DFT results

## CsCl-type cobalt monosilicide (No. 221), (110) surface plane
r²SCAN results
surface energy γ: 1.02 J m-2